Calculated properties

We ran HSE06+D3(BJ) on HfTaTe2Se2 (P2/m, monoclinic) and found that its DOS within ~0.4 eV of E_F is 0.337 states/eV per atom. When the Sr-Ca-Au compound Sr4Ca3Au2 (C2/m, monoclinic) is calculated with AM05, the volume per atom is 37.4 Å³/atom. We ran DFT-HSE06 on the (110) surface of Ir2AuZn3 (P4/mmm) (4.4 Å film) and found that its DOS within ~0.2 eV of E_F is 0.599 states/eV per atom. We ran DFT-HSE06 on a neutral Cr vacancy in InCrFBr2 (P4/mmm) (30-atom cell) and found that its total spin moment per cell is 18 Bohr magnetons and its largest atomic spin magnetic moment is 3.200 Bohr magnetons. We ran DFT-PBEsol on beryllium-site copper (Cu_Be) in strontium tetrafluoroberyllate (P2_1/c, monoclinic) (1/8 substitution) and found that its total spin moment per cell is 1 Bohr magnetons and its largest atomic spin magnetic moment is 0.697 Bohr magnetons. When the (110) surface of Ti2MoAu (Fm-3m) (11.1 Å film) is calculated with r2SCAN+SOC, the DOS within ~0.2 eV of E_F is 0.781 states/eV per atom. We ran PET-OMat-S (machine-learned potential) on the (11-20) face of Sc-Au-Zn-Ga compound Sc2Au4ZnGa (R-3m, rhombohedral) (4.6 Å slab) and found that its surface energy σ is 0.90 J m⁻². We ran DFT-HSE06 on sulfur-site nitrogen (N_S) (3-fold site) in iridium sulfide (Ir3S8) (R-3, rhombohedral) (1/24 substitution) (remark: doubtful: the cells may differ in a second way, such as a distortion that only some of them made, so their differences needn't come from the stated change) and found that its DOS within ~0.4 eV of E_F is 0.033 states/eV per atom. We ran DFT-HSE06 on the Ru-Co-Cu compound Ru2CoCu (P-6m2, hexagonal) (remark: doubtful) and found that its total magnetic moment per atom is 0.41 μ_B/atom. When the (010) face of Hf-Pd-Zn compound HfPd6Zn5 (Cmmm, orthorhombic) (12.0 Å slab) is calculated with rev-vdW-DF2 (remark: doubtful: it includes the strain energy of another functional's geometry), the surface energy σ is 1.58 J m⁻². We ran DFT-PBEsol on the (10-11) face of AlB2-type chromium diboride (P6/mmm, hexagonal) (7.7 Å slab) and found that its DOS within ~0.2 eV of E_F is 0.592 states/eV per atom, its spin polarization near the Fermi level is -11.21 % and its largest atomic spin magnetic moment is 0.297 Bohr magnetons. We ran PET-OMat-S (machine-learned potential) on Y6Ni6AlGa2 (Immm) and found that its formation energy from the elements is -0.57 eV atom⁻¹.